First-principles data

Task: estimate the r2SCAN ΔSCF result for Bi on Y's site in cubic Y2O3 (space group Ia-3) (charge +2, on the Y site with 6 O at 2.28 Å, atom: Bi with 6 O at 2.14 Å, part of the defect) (remark: such values missed their lab check, which had only other elements; the frozen core may make Bi's shifts too large).
Answer: initial-state Bi 4f binding-energy shift with respect to the Bi_Y defect with charge 0 1.29 eV